DFT results

- tetragonal ordered Cd0.5Hg0.5S (P4/mmm): DFT-PBEsol bulk modulus B 83 GPa